First-principles data

1. CuScSe$_{2}$ (110) (space group C2/m, monoclinic), 11.1 Å thick film: HSE06 theoretical electronic band gap 2.00 eV
2. Ag3SbF12 (space group P-1): HSE06 theoretical largest energy gap near the Fermi level 1.687 eV, theoretical occupied-unoccupied gap 0.080 eV